- Co2Pt2Cu [Imm2], (110) surface, 6.4 Å film: HSE06 calculated energy gap 0.00 eV
- HfZr2SnSe8 [P-3m1], In substituting for Hf, 1 in 4: PET-OMat-S+D3(BJ) (machine-learned potential) energy of substitution 3.53 eV
- tetragonal FrRb2Au3 [No. 123], point defect V_{Au} (q = 0) (next to 6 Au, 4 Fr and 4 Rb), 24-atom supercell, elemental reference states: PBEsol energy of formation -0.17 eV
- rhombohedral In2Ga6P7As [No. 160], point defect B_{Ga} (site 6 of 6), 1 in every 18 substituted: LDA (remark: doubtful: it includes the strain energy of another functional's geometry) energy of substitution 1.42 eV